Crystal & Symmetry & System & Theory & Remark & Result & measured \\
\hline
B20 FeSi & - & - & HSE06 & doubtful: the step to a band edge, which was taken from another method's bands, may not hold here & theoretical band gap E$_g$ 1.37 eV & band gap = 0.05 eV (B20, at low temperature, approximate) \\
TaNb$_5$C$_6$ & P$\bar{6}$m2, no. 187 & - & r²SCAN & - & mean atomic volume 11.6 Å³ per atom & - \\
CoPt & Pm$\bar{3}$m, no. 221 & - & PBE & - & E$_{form}$ 0.10 eV/atom & CoPt (P4/mmm): formation enthalpy = -26.8 kJ/mol (ordered) \\
Sr$_3$VO$_4$ & Pm$\bar{3}$m, no. 221 & - & PBEsol & - & mean atomic volume 15.0 Å³ per atom & - \\
hcp La & P63/mmc & -1.6% biaxial strain in the (0001) plane & LDA & - & theoretical band gap E$_g$ 0.00 eV & unstrained La (fcc, Fm-3m): band gap = 0 eV (a metal, no gap) \\
GaBN2 & R3m & at 20 GPa & PET-OMat-S (machine-learned potential) & - & minimum optical phonon frequency ω$_{min}$ at the Γ point (imaginary modes negative) 259.6 cm⁻¹ & - \\
MnCuP & P$\bar{6}$2m, no. 189 & - & MACE-MPA-0 (machine-learned potential) & - & E$_{form}$ -0.18 eV/atom & - \\
ordered Mg$_{0.25}$Cd$_{0.25}$Zn$_{0.5}$O & Amm2, no. 38 & +2.4% biaxial strain in the (001) plane & MACE-MPA-0+D3(BJ) (machine-learned potential) & - & mean atomic volume 14.0 Å³ per atom & - \\
ordered CuIn$_{0.5}$Ga$_{0.5}$O$_2$ & P$\bar{3}$m1, no. 164 & - & HSE06 & - & theoretical smallest direct gap 2.772 eV & - \\
CuZr & R-3m & - & PBEsol & - & crystal density 7.393 g cm⁻³; mean nearest-neighbor separation 2.806 Å; cell length a 3.022 Å; c lattice constant 13.18 Å; minimum distance from Cu to any other atom 2.806 Å & CuZr (amorphous): density = 7.3 g/cm³ (melt-spun metallic glass ribbon) \\
MgCd$_3$Zn$_2$O$_6$ & P3m1, no. 156 & P3m1 order with 12% unlike pairs & MACE-MPA-0 (machine-learned potential) & - & E$_{form}$ -1.51 eV/atom & - \\
ordered SnS$_{0.75}$SeTe$_{0.25}$ & P3m1, no. 156 & +3% uniaxial strain along [0001] & LDA & - & D(E) averaged from about 0.4 eV below to about 0.4 eV above E$_F$ 0.165 states/eV per atom & - \\
La$_2$GeSiO$_7$ & Cm, no. 8 & - & HSE06 & - & theoretical band gap E$_g$ 5.97 eV & - \\
TiNb$_2$TaC$_4$ & P2/m, no. 10 & +1.2% uniaxial strain along [010] & PBEsol & - & mean atomic volume 10.8 Å³ per atom & - \\
wurtzite ZnS & P63mc & - & HSE03 & - & theoretical smallest direct gap 3.313 eV & band gap = 3.91 eV (2H, 2 K, gap at Gamma) \\
HfTaTi$_6$Si$_8$ & Pmm2, no. 25 & - & r²SCAN & - & D(E) averaged from about 0.4 eV below to about 0.4 eV above E$_F$ 0.545 states/eV per atom & - \\